Simulation summary

alpha-Si3N4, substitutional Mg impurity at the Si site (Mg_Si), at the 6c position, 4 × N at ⟨d⟩ = 1.73 Å / HSE06 / ZPL energy for electron capture by the -1 charge state 4.63 eV / Franck–Condon relaxation energy on electron trapping by the -1 charge state 0.85 eV / ⟨ħω⟩ (e⁻ capture, initial q = -1) 92 meV / HR factor S, lower limit (e⁻ capture, charge state -1) 9.2 / classical CC-diagram barrier to nonradiative electron trapping by a defect of charge -1 4.20 eV / photoluminescence peak energy for radiative recombination of a conduction-band electron with the defect in charge state -1 3.78 eV
gaseous GeF3(NH2)⁻, doublet, anion of: aminotrifluorogermane / ωB97X-D3(BJ) / net atomic charge of germanium in the Hirshfeld scheme 0.29 e / lowest Hirshfeld partial charge on any F atom -0.36 e / highest q_Hirshfeld among the F atoms -0.33 e / Hirshfeld charge of the amido ligand -0.23 e / Hirshfeld spin population ρ_spin(Ge) 0.64 / lowest Hirshfeld spin population on a single F atom 0.04
pristine Mo(110), reaction MoO2Cl2 → MoO2Cl2* (between the inhibitors) at a full inhibitor layer of butanal (bound by butanal → C4H7O* + ½ H2; 5.9 per nm²), lateral cell area 1.54 nm², under 10 Pa of gas / transition-state theory on optB88-vdW//r²SCAN+rVV10 (remark: not checked against measurements; from a constrained structure, not a true saddle; the top may be a constrained point on the way into the layer; with estimated vibrations) / decadic logarithm of the reaction probability per incident molecule at 400 °C -10.2
wurtzite-phase Al0.86Sc0.14N(0001) layer between two molybdenum (111) contacts held at the same potential, single-domain ordered alloy film of 8 cation planes, less abundant cation in zigzag chains, atomically sharp contacts to bcc molybdenum strained to the film / PBEsol on r²SCAN+rVV10 geometries (remark: the same calculation in r2SCAN+rVV10 missed its lab check; the electrode is strained by up to 5.8%; includes any change in the interface's bonding) / electron barrier with polarization pointing away from the electrode minus that with it pointing toward the electrode 0.24 eV
gas-phase ion-pair process e⁻ + C(OH)2 → C(OH)⁺ + OH⁻ + e⁻ / PBE0-D3(BJ)//ωB97X-D3(BJ) (remark: not checked against measurements) / E_th (thermochemical, 0 K) 11.22 eV
TiN [Fm-3m], Co migration by the vacancy mechanism, on N's site, paired with a vacancy of N / optB86b-vdW on r²SCAN geometries (remark: the same calculation in r2SCAN missed its lab check) / activation energy of diffusion at a fixed vacancy concentration 2.58 eV
Al0.67Sc0.33N in the wurtzite structure with 2.08% C and 2.08% O anion substitution, zero stress, one Al32Sc16CN46O special quasirandom structure (SQS) / HSE06 (remark: the same calculation in r2SCAN+rVV10 missed its lab check) / ε∞ (E ⊥ c) 4.76 / electronic contribution-only relative permittivity ε_∞,33, 3 ∥ c 5.03
α-NbO2, P at an interstitial site (P_i) / r2SCAN (remark: this charge state isn't settled) / r_min(P–O), charge state q = +1 1.68 Å / r_min(P–O), charge state q = -1 1.83 Å / r_min(P–Nb), charge state q = -2 2.39 Å / r_min(P–O), charge state q = -3 2.38 Å
amorphous Ga-Zn oxide (Ga:Zn = 2:1), O atom (bonded to 2 Ga and 1 Zn; 3.60 Å from the defect) at interstitial H (charge -1; as a hydroxyl; nearest metals Ga at 2.5 Å, Ga at 2.5 Å, Zn at 2.9 Å, Ga at 3.0 Å and Ga at 3.2 Å) / HSE06 on r²SCAN geometries (remark: such values missed their lab check; a learned potential made the glass; metals trap two of the electrons, and in HSE06 such forms are almost never as stable as charge +1; includes a lasting rearrangement of the glass) / ¹⁷O C_Q 4.79 MHz
reaction between adsorbed Si2H6 and adsorbed F giving adsorbed SiH3SiH2 and adsorbed HF on Si-terminated C49-TiSi2(021) (indexed with a < c < b) / harmonic transition-state theory on rev-vdW-DF2 (remark: this method missed its lab check on barriers; a lower path, on which other bonds change too, may exist) / log10 of the site-normalized forward rate constant in s⁻¹ at unit coverages, 200 °C -1.0 / log10 of the site-normalized forward rate constant in s⁻¹ at unit coverages, 300 °C 1.5 / log10 of the site-normalized forward rate constant in s⁻¹ at unit coverages, 400 °C 3.2 / base-10 logarithm of the per-site reverse rate constant in s⁻¹ at 300 °C and unit coverages 4.4
one extra H2O molecule (intact or dissociated into two OH groups) in amorphous In-Ga-Zn-O (In:Ga:Zn = 2:1:2), at a site beside a void where it rests at charge 0 as two hydroxyls, with O bonded to In at 2.19 Å, Zn at 2.24 Å, In at 2.28 Å, and O bonded to Zn at 2.07 Å, Zn at 2.15 Å, In at 2.23 Å / HSE06 (remark: a learned potential made the glass; not checked against measurements, and a related check on crystals missed; one site in one model) / ΔE(molecule → 2 OH) -0.07 eV
PhSH adsorbed on Co(0001), with a full layer of H in fcc hollows, molecular adsorption, coverage 1.19 nm⁻² / r²SCAN+rVV10 / d_min(S_ads···Co_surf), nonbonded 3.73 Å
AlI2 adsorbed on the Al-terminated Al3Ti(110) surface / optB88-vdW//rev-vdW-DF2 (remark: the same calculation in rev-vdW-DF2 missed its lab check) / ΔE_f (vs. Al(s), HI(g), H2(g)) -3.73 eV
amorphous TiO2 with 4.1 OH/nm², reaction C6H11O* + H2 → C6H12O + H* at a full inhibitor layer of 3-hexyne (bound by hexyne + H* → C6H11*; 2.7 per nm²), lateral cell area 1.46 nm², under 10 Pa of gas / transition-state theory on HSE06-D3(BJ)//r²SCAN+rVV10 (remark: r2SCAN+rVV10 missed its lab check on layers' densities and losses; one patch of a glass that a learned potential made) / Arrhenius activation energy for reaction from the adsorbed state (250 °C) 1.53 eV / log10(k/s⁻¹) from the adsorbed state at 250 °C -4.7 / log10 of the backward rate constant (s⁻¹) at 250 °C 10.6 / Arrhenius activation energy for desorption of the gaseous product at 250 °C 0.85 eV / common logarithm of k_des in s⁻¹ for the volatile product at 250 °C 9.9 / decadic logarithm of the reaction probability per incident molecule at 250 °C -18.2
the reaction Al(Me-amd)(CH3)* → Al(Me-amd)* + CH3* on Al/Ni-terminated NiAl(110), Me-amd: N,N'-dimethylacetamidinate / RPBE//rev-vdW-DF2 / energy barrier for the surface reaction from the adsorbed initial state 0.68 eV
cubic AlIr [Pm-3m, #221], randomly located nitrogen interstitial defects (N_i), 6.1 per 100 host sites, initial site from a DFT search / PBEsol (remark: the interstitials may not be on their most stable site; many interstitials left their starting site; a cell changed shape, which a film might not allow; not fully relaxed) / DOS at E_F 0.22 states/(eV atom)
GaN, substitutional As impurity at the N site (As_N), +1 charge state with 1 unpaired spin, without phonon-carrier scattering, isotropic average / r²SCAN + T-matrix and Boltzmann transport (remark: this method missed its lab check on dopants that give free carriers; the defect's scattering is probably a little low; leaves out scattering by the defect's spin or reorientation; rough, as it's largely extrapolated to long waves; rough, as its electronic state depends on the k-points; sensitive to a small gap between the defect's levels) / phonon heat conductivity for 1 × 10²¹ defects per cubic centimeter at 300 K 27.9 W/(m·K)
gaseous ZrCl3(OtBu), name: (tert-butoxo)trichlorozirconium / ωB97X-D3(BJ) / central atom–ligand distance d(Zr–Cl) 2.343 Å / r(Zr-O) 1.858 Å / angle subtended at Zr by two Cl atoms 111 deg / bond angle ∠(Cl–Zr–O) 108 deg
hydroxylated wurtzite ZnO(0001), with 5.6 bridging OH per nm², surface Zn atom (bonded to 3 O, and to S of the adsorbate; 1.1 Å below the adsorbate-free surface's top heavy atom) beside reacted EtSH (split into C2H5S (on Zn) and H (on O)), coverage 0.92 per nm² / HSE06 ΔSCF on r²SCAN+rVV10 geometries (remark: its lab check passed, but had no case like this; the slab has an unscreened polarization field; the slab's own field lowers the top's lines by roughly 0.2 eV against the substrate's; its calibration, in a metal, may not carry over; other products may be lower) / binding energy E_b of the zinc 2p3/2 level with respect to the vacuum level of the surface without adsorbates (calibrated to one measured line) 1024.52 eV
amorphous SiO2 with 4.1 Si-CH3 per nm², recoil ejection of O from the surface, momentum imparted along the outward normal to O lying 1.86 Å below the uppermost atom and held to the surface by 2 O-Si bonds, 1.45 nm² surface cell at 0 K / r²SCAN+rVV10 on r²SCAN geometries (remark: not checked against measurements; a learned potential made the glass) / energy cost of removing a neutral oxygen atom with all atomic positions fixed 9.15 eV
charge-compensated Ta-doped polar orthorhombic ZrO2 (Pca2_1) with Ta on 12.5% and vacancies on 3.12% of the cation sites, at zero stress, single quasirandom Zr27Ta4O64 supercell without domain walls, tensor axes: 1 long axis, 3 along P (P = 0 in fluorite) / HSE06 (remark: not checked against measurements) / piezoelectric charge coefficient (d33) -3.2 pm/V / piezoelectric charge coefficient (d31) -6.3 pm/V / piezoelectric charge coefficient (d32) -2.1 pm/V / piezoelectric charge coefficient (d15) -4.1 pm/V / piezoelectric charge coefficient (d24) 10.9 pm/V / d33,f of a substrate-clamped film along the c axis -5.38 pm/V
pristine W(110), reaction Hf(NEtMe)4 → C12H31HfN4* + H* (by C-H scission; Hf(NEtMe)4 = tetrakis(ethylmethylamido)hafnium) at a full inhibitor layer of butanethiol (bound by BuSH → C4H9* + S* + ½ H2; 2.7 per nm²), slab cell with a surface area of 1.48 nm² / rev-vdW-DF2//r²SCAN+rVV10 (remark: not checked against measurements; its electronic state is in doubt; the inhibitors move aside, over an unknown barrier) / activation barrier from the adsorbed state 1.16 eV
formation of MoF4⁺ by gas-phase elimination of atomic H from the rearranged molecular ion MoHF4⁺ / ωB97M-V//ωB97X-D3(BJ) (remark: not checked against measurements; spin-contaminated; lacks the spin-orbit correction) / dissociation energy at 0 K 2.06 eV
Li–Os pair (neutral atoms, isolated), unrestricted formalism, lowest electronic state obtained / scalar-relativistic Hartree-Fock (remark: unlike r2SCAN's) / net number of unpaired electrons at 1.2 Å 3